Relaxed structures from a DFT study of these cases:
- N on O's site with added H near the interface of amorphous HfO2 on amorphous In3GaZn2O8
- N on O's site near the interface of amorphous HfO2 on amorphous In3GaZn2O8

They can include metastable forms and reference structures, such as a clean host or a free molecule. Learned potentials proposed many of the starting structures, and made any amorphous part.

A periodic cell (Ga10HHf40In30NO159Zn20), relaxed in r2SCAN:
261
Lattice="11 0 0 0 11 0 0 0 26.6804" pbc="T T T"
O 4.33 5.763 0.322
In 1.718 9.269 0.254
O 5.073 0.016 0.503
Ga 0.832 4.1 0.74
O 3.464 8.276 0.726
In 9.619 1.848 0.949
O 10.502 5.41 0.903
Zn 5.081 1.882 1.079
O 0.39 7.805 1.121
O 7.003 5.303 1.421
Zn 6.895 7.392 1.417
O 7.41 9.676 1.479
O 8.841 7.349 1.574
In 9.608 9.393 1.789
O 0.583 2.625 1.906
O 0.697 10.232 1.892
In 1.885 0.97 1.982
O 1.937 5.064 1.979
In 4.868 9.514 1.955
In 3.659 6.516 2.118
Zn 7.223 0.423 2.313
In 8.882 5.269 2.339
O 3.579 2.172 2.413
Ga 0.727 6.469 2.397
O 9.236 0.412 2.47
O 6.43 2.275 2.52
Zn 5.933 4.118 2.454
O 9.146 3.203 2.754
O 5.388 7.615 2.76
O 3.134 10.426 2.919
Zn 3.036 3.811 3.293
O 2.109 7.354 3.284
O 4.61 5.025 3.461
O 5.785 10.707 3.547
O 10.505 5.926 3.658
In 1.536 9.265 3.681
Zn 4.252 0.869 3.827
O 10.263 9.085 3.88
Zn 7.761 2.458 3.979
In 0.015 3.385 3.979
O 0.713 1.265 4.239
O 7.887 5.607 4.24
In 9.955 0.129 4.495
In 5.785 6.569 4.671
In 9.251 7.37 4.682
O 1.873 3.96 4.79
O 8.012 0.687 4.931
O 7.298 8.091 4.86
In 6.653 9.935 5.32
O 3.523 1.351 5.492
O 9.791 3.625 5.62
O 3.845 6.908 5.642
O 7.054 3.095 5.697
O 1.873 9.339 5.731
Ga 8.091 4.65 5.866
In 1.563 1.089 6.204
In 2.649 5.247 6.244
O 4.764 9.707 6.316
O 6.346 5.527 6.395
O 10.667 0.008 6.488
Ga 3.37 8.47 6.489
O 9.933 7.904 6.564
Ga 4.289 0.412 6.9
In 7.654 1.408 6.946
Zn 5.526 3.586 6.933
Zn 0.353 9.142 6.961
O 7.479 10.333 7.212
O 5.605 1.555 7.427
O 8.871 5.288 7.439
O 1.042 5.49 7.49
In 10.601 3.946 7.642
O 3.881 4.288 7.56
O 2.764 0.259 7.89
O 0.871 2.218 7.883
Ga 9.201 7.013 7.964
O 9.109 2.3 8.068
Zn 6.363 6.059 8.216
O 2.855 8.071 8.21
In 10.343 0.546 8.531
O 7.595 7.505 8.782
O 0.543 9.751 8.825
O 6.378 4.077 8.852
Zn 1.545 6.687 8.987
In 7.067 9.595 9.096
Zn 2.191 1.872 9.274
O 10.48 6.984 9.305
Zn 5.472 1.239 9.442
In 2.705 9.727 9.532
O 5.034 10.306 9.614
O 7.348 1.188 9.733
In 4.349 4.434 9.652
O 9.104 9.981 9.695
O 4.019 2.38 9.784
In 8.043 3.285 9.753
O 9.996 4.24 9.804
O 5.343 6.425 9.886
Ga 10.584 8.769 10.208
O 2.692 5.675 10.28
O 10.452 1.189 10.483
O 2.354 0.412 10.713
O 1.425 8.063 10.674
Ga 9.826 5.87 10.826
O 1.702 2.952 11.127
In 7.033 7.036 11.118
In 8.589 0.47 11.238
In 3.855 7.137 11.247
O 6.776 9.135 11.235
O 9.179 7.595 11.308
O 8.018 5.186 11.422
In 10.681 3.021 11.539
Ga 5.238 10.133 11.623
O 3.643 9.13 11.675
Zn 0.786 0.356 11.779
In 3.591 1.92 11.844
O 8.581 2.657 11.806
O 4.116 4.034 11.953
O 10.848 9.656 12.026
O 5.505 0.968 12.112
In 2.129 4.739 12.151
O 10.953 5.2 12.165
O 5.477 6.776 12.617
In 1.39 8.339 12.763
Ga 7.934 3.996 12.955
O 10.871 1.502 13.118
In 9.18 8.742 13.058
O 8.353 10.711 13.114
Zn 5.246 4.901 13.227
O 2.595 6.58 13.216
O 2.684 0.984 13.535
O 5.339 10.086 13.695
N 6.441 3.401 13.847
O 10.745 7.448 13.828
Zn 5.886 8.195 13.95
O 1.254 3.854 13.965
O 7.728 7.736 14.038
Hf 6.284 0.931 14.171
O 9.185 4.507 14.271
Zn 3.483 10.325 14.327
Hf 10.988 5.536 14.352
Zn 9.705 0.505 14.464
Hf 1.264 1.893 14.634
H 9.97 2.912 14.639
O 2.233 8.798 14.648
O 4.38 5.349 15.075
O 4.897 1.945 15.236
O 8.006 0.861 15.283
Hf 3.164 6.969 15.301
O 0.412 10.981 15.356
O 10.295 2.558 15.488
Zn 8.281 6.806 15.543
O 4.857 8.104 15.617
Hf 5.681 3.916 15.774
O 1.474 5.928 15.81
O 9.938 5.937 16.174
O 2.301 2.291 16.299
O 7.07 5.391 16.32
O 3.09 10.693 16.259
O 5.941 10.911 16.253
Hf 9.032 3.966 16.546
Hf 1.343 9.727 16.646
O 7.284 2.881 16.661
Hf 4.262 1.151 16.987
O 7.584 7.992 17.015
Hf 5.768 9.039 17.159
Hf 7.691 0.96 17.276
O 2.452 7.87 17.268
O 10.741 8.305 17.337
O 4.483 3.415 17.387
O 0.101 4.155 17.565
Hf 0.617 6.433 17.622
O 9.397 10.739 17.613
Hf 2.019 3.36 17.914
O 9.271 2.175 18.144
O 8.609 4.771 18.288
Hf 7.009 6.121 18.293
Hf 8.993 8.86 18.325
O 5.896 1.298 18.415
O 5.263 7.466 18.38
O 1.247 10.703 18.43
O 4.43 9.998 18.489
O 7.179 10.035 18.553
O 3.308 1.908 18.747
O 2.139 5.258 18.7
O 0.867 2.188 19.122
Hf 10.458 0.622 19.166
O 5.923 4.886 19.256
Hf 3.557 8.205 19.349
Hf 5.201 3.062 19.444
Hf 10.063 3.72 19.433
O 10.653 5.924 19.496
O 8.284 7.238 19.472
O 1.453 7.778 19.739
O 9.979 9.533 19.963
Hf 2.457 0.714 20.138
Hf 5.874 10.748 20.052
O 6.799 2.548 20.516
Hf 1.496 5.835 20.628
O 3.595 6.633 20.636
O 9.788 1.975 20.657
O 2.678 9.748 20.734
O 4.486 1.076 20.771
O 8.732 4.526 20.757
O 5.035 9.075 20.882
O 0.581 0.226 20.985
O 0.477 4.023 21.031
O 4.234 3.742 21.125
Hf 9.257 6.389 21.117
Hf 0.659 9.116 21.185
O 7.29 10.719 21.417
O 2.253 1.955 21.753
O 0.061 7.019 21.872
Hf 7.478 3.542 22.015
Hf 0.254 2.173 22.08
O 8.003 7.653 22.088
Hf 4.363 5.539 22.203
O 6.38 5.254 22.362
O 2.233 5.684 22.523
Hf 4.13 2.187 22.649
Hf 3.873 9.162 22.584
Hf 8.176 9.565 22.671
O 1.929 8.601 22.815
O 10.193 9.436 22.787
O 4.166 0.055 23.12
O 8.822 5.394 23.09
O 6.175 2.4 23.26
O 8.915 2.627 23.26
O 4.775 7.404 23.266
O 4.016 4.096 23.615
O 0.576 0.702 23.716
O 0.43 3.283 23.808
Hf 7.237 6.623 23.802
Hf 1.33 6.901 23.825
O 7.248 8.681 24.269
O 8.602 10.946 24.255
Hf 9.721 4.229 24.533
O 3.208 1.87 24.56
Hf 7.517 1.727 24.67
Hf 10.492 10.272 24.69
O 6.121 0.218 24.913
O 10.909 5.936 24.895
O 3.718 9.222 24.863
O 5.738 5.817 24.991
O 2.782 6.334 25.048
O 0.567 8.527 25.236
Hf 4.114 0.144 25.257
Hf 1.164 1.919 25.259
O 8.032 3.539 25.465
O 8.378 6.305 25.497
Hf 3.856 4.332 25.591
Hf 4.467 7.406 25.595
Hf 7.261 9.924 26.087
O 10.838 0.588 26.196
O 10.588 3.143 26.193
O 9.271 9.174 26.216
O 2.159 3.535 26.272
Zn 6.753 4.712 26.293
O 5.287 3.166 26.354
Hf 10.01 7.134 26.352
O 2.378 0.335 26.504
O 7.92 0.993 26.632
O 6.028 8.31 26.564

A periodic cell (Ga10HHf40In30NO159Zn20), relaxed in r2SCAN:
261
Lattice="11 0 0 0 11 0 0 0 26.6804" pbc="T T T"
O 4.341 5.745 0.326
In 1.725 9.258 0.262
O 5.068 0.014 0.512
Ga 0.839 4.092 0.744
O 3.473 8.265 0.724
O 10.508 5.401 0.908
In 9.621 1.844 0.95
Zn 5.067 1.881 1.086
O 0.4 7.792 1.125
O 7.002 5.302 1.425
Zn 6.899 7.39 1.424
O 7.414 9.662 1.478
O 8.847 7.342 1.572
In 9.609 9.39 1.789
O 0.582 2.622 1.911
O 0.696 10.221 1.895
In 1.878 0.963 1.991
O 1.94 5.057 1.986
In 4.864 9.51 1.957
In 3.659 6.509 2.113
Zn 7.219 0.423 2.283
In 8.882 5.266 2.337
O 3.571 2.168 2.419
Ga 0.731 6.461 2.405
O 9.232 0.41 2.47
O 6.428 2.278 2.51
Zn 5.929 4.122 2.464
O 9.143 3.202 2.754
O 5.385 7.612 2.76
O 3.129 10.418 2.925
Zn 3.032 3.804 3.305
O 2.113 7.347 3.29
O 4.603 5.025 3.47
O 5.784 10.712 3.538
O 10.503 5.924 3.663
In 1.531 9.257 3.688
Zn 4.246 0.863 3.829
O 10.257 9.086 3.88
Zn 7.752 2.451 3.97
In 0.005 3.39 3.979
O 0.704 1.271 4.237
O 7.881 5.62 4.234
In 9.947 0.132 4.495
In 5.771 6.582 4.67
In 9.238 7.375 4.674
O 1.863 3.954 4.8
O 8.006 0.695 4.932
O 7.285 8.1 4.869
In 6.642 9.948 5.319
O 3.508 1.359 5.485
O 9.782 3.64 5.62
O 7.041 3.106 5.682
O 3.836 6.921 5.659
O 1.851 9.332 5.738
Ga 8.08 4.657 5.856
In 1.547 1.133 6.207
In 2.631 5.262 6.239
O 4.748 9.72 6.316
O 6.326 5.53 6.385
O 10.655 0.04 6.491
Ga 3.354 8.484 6.5
O 9.905 7.931 6.554
Ga 4.268 0.423 6.899
In 7.64 1.43 6.94
Zn 5.507 3.6 6.916
Zn 0.323 9.17 6.958
O 7.465 10.356 7.209
O 5.586 1.573 7.412
O 8.845 5.308 7.431
O 1.017 5.53 7.469
In 10.587 3.976 7.64
O 3.853 4.283 7.552
O 2.737 0.285 7.883
O 0.858 2.252 7.889
Ga 9.167 7.037 7.945
O 9.091 2.326 8.064
Zn 6.34 6.077 8.199
O 2.832 8.101 8.226
In 10.325 0.582 8.537
O 6.357 4.101 8.839
O 7.566 7.531 8.774
O 0.494 9.775 8.826
Zn 1.495 6.732 8.966
In 7.041 9.626 9.088
Zn 2.163 1.914 9.298
O 10.436 7.02 9.29
Zn 5.45 1.273 9.421
In 2.639 9.771 9.519
In 4.327 4.446 9.638
O 5.009 10.342 9.584
O 7.314 1.253 9.741
In 8.036 3.337 9.737
O 9.058 10.032 9.71
O 4.003 2.394 9.81
O 10.002 4.274 9.789
O 5.319 6.436 9.868
O 2.664 5.713 10.237
Ga 10.521 8.812 10.23
O 10.433 1.214 10.492
O 2.322 0.446 10.715
O 1.341 8.089 10.677
Ga 9.826 5.924 10.807
O 1.683 2.987 11.116
In 7.024 7.069 11.08
In 8.557 0.543 11.243
In 3.819 7.178 11.19
O 6.71 9.131 11.203
O 9.179 7.665 11.329
O 8.044 5.256 11.373
In 10.667 3.05 11.532
O 3.571 9.158 11.614
Ga 5.176 10.127 11.569
Zn 0.785 0.403 11.828
O 8.573 2.727 11.79
In 3.585 1.936 11.88
O 4.079 4.06 11.933
In 2.105 4.793 12.099
O 10.798 9.725 12.061
O 5.448 0.893 12.197
O 10.942 5.246 12.154
O 5.425 6.817 12.571
In 1.353 8.386 12.751
Ga 8.012 4.1 12.937
O 10.85 1.552 13.12
Zn 5.257 4.968 13.121
In 9.146 8.822 13.099
O 8.155 10.767 13.079
O 2.539 6.624 13.216
O 2.611 1.024 13.533
O 5.238 9.922 13.718
N 6.483 3.704 13.801
O 10.729 7.519 13.851
O 1.336 3.944 13.969
Zn 5.877 8.092 13.976
O 7.737 7.74 14.07
Hf 6.343 0.549 14.215
O 9.246 4.561 14.283
Hf 0.022 5.606 14.326
Zn 3.398 10.432 14.331
Zn 9.738 0.747 14.583
Hf 1.186 2.02 14.685
O 2.222 8.842 14.652
H 3.343 4.562 14.972
O 4.107 5.159 15.079
O 5.071 1.874 15.159
Hf 3.086 7.111 15.346
O 8.056 0.536 15.392
O 0.441 10.976 15.362
O 10.418 2.457 15.62
Zn 8.272 6.732 15.556
Hf 5.866 3.833 15.734
O 4.905 7.919 15.666
O 1.488 5.936 15.819
O 2.422 2.409 16.245
O 9.985 5.929 16.176
O 5.889 10.779 16.219
O 6.901 5.472 16.331
O 3.075 10.733 16.289
Hf 9.26 3.871 16.405
O 7.474 2.815 16.472
Hf 1.316 9.781 16.671
Hf 4.332 1.17 16.923
O 7.634 7.947 17.041
O 2.461 7.882 17.248
Hf 5.814 8.947 17.196
Hf 7.778 0.914 17.331
O 4.655 3.348 17.369
O 10.768 8.284 17.363
O 0.13 4.131 17.58
Hf 0.63 6.422 17.639
O 9.466 10.689 17.67
Hf 2.021 3.327 17.935
O 9.251 2.091 18.247
O 8.625 4.682 18.182
Hf 7.058 6.024 18.318
Hf 9.024 8.809 18.349
O 5.95 1.259 18.374
O 5.287 7.413 18.426
O 4.479 9.937 18.508
O 7.215 10.003 18.545
O 1.261 10.696 18.479
O 3.333 1.882 18.714
O 2.17 5.218 18.702
O 0.871 2.161 19.139
Hf 10.466 0.584 19.24
O 5.964 4.835 19.332
Hf 5.232 3.013 19.441
Hf 10.038 3.697 19.422
Hf 3.604 8.181 19.384
O 10.667 5.901 19.489
O 8.314 7.191 19.486
O 1.488 7.748 19.736
O 9.996 9.486 20.01
Hf 5.896 10.719 20.046
Hf 2.479 0.691 20.125
O 6.822 2.465 20.518
Hf 1.517 5.807 20.633
O 4.506 1.048 20.75
O 9.802 1.969 20.714
O 8.697 4.522 20.711
O 3.615 6.597 20.651
O 2.704 9.729 20.747
O 5.061 9.047 20.901
O 0.61 0.202 21.019
O 0.47 4.02 21.032
O 4.263 3.706 21.131
Hf 9.284 6.362 21.129
Hf 0.69 9.087 21.198
O 7.319 10.674 21.403
O 2.28 1.946 21.738
O 0.094 6.998 21.873
Hf 7.498 3.498 22
Hf 0.291 2.171 22.091
O 8.027 7.625 22.093
Hf 4.391 5.503 22.204
O 6.405 5.213 22.381
O 2.252 5.65 22.529
Hf 3.897 9.144 22.6
Hf 4.147 2.165 22.651
Hf 8.205 9.537 22.673
O 1.957 8.574 22.828
O 10.22 9.409 22.806
O 4.183 0.043 23.121
O 8.852 5.367 23.072
O 6.189 2.375 23.258
O 8.91 2.617 23.282
O 4.797 7.377 23.273
O 4.032 4.07 23.62
O 0.594 0.69 23.729
O 0.438 3.273 23.819
Hf 7.257 6.593 23.8
Hf 1.35 6.873 23.826
O 7.269 8.655 24.269
O 8.614 10.928 24.258
Hf 9.722 4.22 24.548
O 3.216 1.854 24.563
Hf 7.524 1.713 24.68
Hf 10.507 10.26 24.697
O 6.131 0.197 24.919
O 10.931 5.919 24.904
O 3.742 9.208 24.862
O 5.758 5.799 25
O 2.801 6.311 25.051
O 0.582 8.512 25.243
Hf 4.124 0.132 25.263
Hf 1.173 1.906 25.271
O 8.044 3.517 25.493
O 8.409 6.265 25.484
Hf 3.864 4.316 25.593
Hf 4.485 7.386 25.593
Hf 7.276 9.902 26.081
O 10.842 0.578 26.206
O 10.6 3.134 26.199
O 9.284 9.157 26.218
O 5.296 3.147 26.348
O 2.171 3.52 26.283
Zn 6.757 4.689 26.305
Hf 10.029 7.121 26.353
O 2.383 0.321 26.507
O 7.926 0.971 26.641
O 6.04 8.296 26.561

A periodic cell (Ga10HHf40In30NO159Zn20, charge +2, net moment 2 μB), relaxed in r2SCAN:
261
Lattice="11 0 0 0 11 0 0 0 26.6804" pbc="T T T"
O 7.894 0.951 0.022
O 4.346 5.734 0.336
In 1.716 9.255 0.269
O 5.064 0.011 0.532
Ga 0.84 4.088 0.742
O 3.462 8.257 0.737
O 10.507 5.399 0.92
In 9.632 1.836 0.955
Zn 5.035 1.889 1.064
O 0.384 7.796 1.142
O 6.996 5.317 1.439
Zn 6.913 7.409 1.439
O 7.425 9.62 1.485
O 8.85 7.341 1.625
In 9.642 9.384 1.799
O 0.577 2.619 1.918
O 0.718 10.209 1.933
In 1.875 0.954 2.013
O 1.935 5.046 1.998
In 4.84 9.501 1.964
In 3.656 6.501 2.112
Zn 7.202 0.434 2.151
In 8.878 5.253 2.34
O 3.564 2.165 2.407
Zn 5.916 4.119 2.442
Ga 0.726 6.457 2.41
O 9.216 0.396 2.476
O 6.396 2.268 2.521
O 9.126 3.189 2.773
O 5.386 7.609 2.769
O 3.142 10.416 2.971
Zn 3.022 3.796 3.291
O 2.116 7.322 3.312
O 4.599 5.014 3.483
O 5.825 10.715 3.506
O 10.507 5.897 3.673
In 1.567 9.236 3.743
Zn 4.293 0.88 3.8
O 10.281 9.088 3.902
Zn 7.733 2.381 3.954
In 0 3.398 3.958
O 0.707 1.282 4.239
O 7.887 5.615 4.251
In 9.967 0.129 4.508
In 5.779 6.566 4.652
In 9.249 7.377 4.667
O 1.87 3.897 4.817
O 7.283 8.067 4.933
O 8.031 0.689 4.968
In 6.658 9.944 5.297
O 3.544 1.387 5.453
O 9.827 3.652 5.643
O 7.087 3.08 5.695
O 3.888 6.904 5.717
Ga 8.149 4.622 5.829
O 1.895 9.224 5.803
In 1.576 1.262 6.193
In 2.652 5.257 6.184
O 4.765 9.729 6.321
O 6.293 5.437 6.363
O 10.722 0.064 6.508
O 9.931 7.954 6.539
Ga 3.415 8.456 6.581
Zn 5.547 3.583 6.838
Ga 4.282 0.439 6.86
In 7.669 1.408 6.989
Zn 0.344 9.191 6.967
O 7.45 10.35 7.203
O 5.586 1.609 7.4
O 8.824 5.343 7.417
O 3.88 4.209 7.475
O 1.073 5.532 7.458
In 10.601 3.998 7.665
O 2.758 0.353 7.858
O 0.896 2.304 7.908
Ga 9.172 7.083 7.923
O 9.123 2.332 8.076
Zn 6.475 6.031 8.165
O 2.981 8.085 8.373
In 10.376 0.587 8.544
O 7.567 7.562 8.731
O 6.383 4.056 8.777
O 0.563 9.75 8.864
Zn 1.47 6.702 8.973
In 7.066 9.662 9.098
O 10.449 7.025 9.258
Zn 5.459 1.312 9.421
Zn 2.157 2.011 9.355
In 2.693 9.901 9.47
In 4.382 4.451 9.558
O 5.008 10.389 9.591
O 7.329 1.191 9.689
In 8.064 3.35 9.748
O 9.102 10.03 9.705
O 10.082 4.252 9.776
O 5.349 6.404 9.771
O 4.034 2.449 9.882
O 2.704 5.619 10.204
Ga 10.55 8.786 10.238
O 10.476 1.213 10.492
O 2.343 0.503 10.727
O 1.372 7.924 10.727
Ga 9.826 5.906 10.766
In 3.761 7.324 10.767
O 8.029 5.255 11.136
In 7.002 7.049 11.061
In 8.582 0.554 11.239
O 1.696 2.987 11.169
O 6.683 9.101 11.178
O 9.178 7.652 11.289
In 10.662 3.041 11.587
O 3.555 9.182 11.561
Ga 5.177 10.139 11.579
Zn 0.777 0.351 11.791
O 8.56 2.684 11.752
In 3.597 1.939 11.926
O 10.834 9.66 12.036
O 4.063 4.07 12.133
In 2.061 4.811 12.105
O 5.482 0.919 12.224
O 10.898 5.241 12.161
O 5.225 6.827 12.471
In 1.331 8.298 12.794
Zn 8.083 4.197 12.88
O 10.829 1.454 13.125
In 9.113 8.752 13.058
O 8.19 10.718 13.086
Ga 4.997 5.16 13.257
O 2.258 6.46 13.44
O 2.672 0.97 13.564
O 5.232 9.884 13.65
N 6.451 4.119 13.792
O 1.18 3.822 13.948
O 10.648 7.524 13.908
O 7.648 7.626 13.95
Zn 5.796 8.041 13.958
Hf 6.339 0.484 14.238
O 9.294 4.558 14.381
Hf 0.065 5.605 14.385
Zn 3.416 10.307 14.357
Zn 9.717 0.521 14.536
Hf 1.24 1.905 14.634
H 9.961 2.93 14.66
O 2.213 8.78 14.673
O 4.334 5.366 15.023
O 5.175 1.989 15.095
O 8.034 0.519 15.409
Hf 3.078 6.983 15.392
O 0.429 10.985 15.389
O 10.23 2.461 15.479
Zn 8.313 6.823 15.521
O 4.843 8.025 15.655
Hf 5.763 3.929 15.827
O 1.488 5.836 15.947
O 2.372 2.35 16.233
O 9.974 6.014 16.25
O 5.787 10.798 16.152
O 7.077 5.418 16.337
O 3.064 10.74 16.278
O 7.41 2.849 16.47
Hf 9.123 4.018 16.523
Hf 1.325 9.749 16.691
Hf 4.284 1.226 16.856
O 7.601 7.981 17.018
Hf 5.761 8.98 17.183
Hf 7.763 0.973 17.341
O 4.524 3.435 17.335
O 2.443 7.87 17.293
O 10.759 8.331 17.384
O 0.063 4.092 17.564
Hf 0.604 6.459 17.697
O 9.45 10.726 17.671
Hf 1.982 3.347 17.9
O 9.236 2.131 18.228
O 5.893 1.303 18.31
O 8.597 4.727 18.293
Hf 7.034 6.099 18.325
Hf 8.998 8.853 18.344
O 5.272 7.415 18.403
O 4.45 9.93 18.516
O 7.184 10.06 18.508
O 1.262 10.694 18.474
O 3.318 1.892 18.677
O 2.131 5.196 18.738
O 0.866 2.168 19.133
Hf 10.462 0.59 19.24
O 5.939 4.832 19.245
Hf 5.195 3.023 19.44
Hf 3.569 8.172 19.383
Hf 10.048 3.693 19.465
O 10.651 5.88 19.519
O 8.302 7.224 19.491
O 1.453 7.733 19.742
O 9.982 9.508 20
Hf 5.87 10.718 20.039
Hf 2.476 0.689 20.101
O 6.794 2.473 20.495
O 4.49 1.054 20.732
O 9.797 1.956 20.715
Hf 1.502 5.792 20.661
O 3.601 6.597 20.659
O 2.689 9.719 20.737
O 8.713 4.508 20.772
O 5.053 9.051 20.901
O 0.611 0.199 21.012
O 4.265 3.712 21.136
O 0.472 4 21.058
Hf 9.263 6.367 21.15
Hf 0.673 9.088 21.203
O 7.304 10.676 21.387
O 2.278 1.936 21.73
O 0.072 6.994 21.891
Hf 7.466 3.485 22.001
Hf 0.295 2.148 22.098
O 8.005 7.637 22.1
Hf 4.378 5.509 22.222
O 6.396 5.215 22.372
O 2.244 5.651 22.55
Hf 3.884 9.141 22.596
Hf 4.13 2.158 22.654
Hf 8.182 9.551 22.674
O 1.94 8.573 22.828
O 10.196 9.422 22.804
O 4.181 0.036 23.121
O 8.84 5.39 23.111
O 6.174 2.364 23.27
O 8.875 2.618 23.296
O 4.787 7.378 23.28
O 4.021 4.06 23.622
O 0.592 0.675 23.739
O 0.427 3.252 23.826
Hf 7.244 6.597 23.805
Hf 1.337 6.876 23.841
O 7.252 8.659 24.274
O 8.592 10.931 24.288
Hf 9.719 4.199 24.546
O 3.208 1.842 24.566
Hf 7.495 1.723 24.704
Hf 10.494 10.253 24.702
O 6.12 0.192 24.938
O 10.914 5.911 24.913
O 3.728 9.2 24.869
O 5.742 5.791 24.995
O 2.792 6.309 25.068
Hf 4.115 0.121 25.267
Hf 1.172 1.894 25.282
O 0.572 8.505 25.251
O 8.057 3.505 25.535
O 8.373 6.288 25.523
Hf 3.868 4.309 25.595
Hf 4.473 7.382 25.595
Hf 7.274 9.879 26.064
O 10.834 0.566 26.22
O 10.605 3.127 26.208
O 9.28 9.147 26.23
O 5.315 3.141 26.334
O 2.177 3.51 26.291
Zn 6.774 4.718 26.304
Hf 10.02 7.11 26.356
O 2.38 0.313 26.523
O 6.032 8.292 26.575
